Calculated properties

| Formula | Symmetry | Theory | E_form [eV atom⁻¹] |
|---|---|---|---|
| Mg2PbZnS4 | Pm | HSE06 | -1.01 |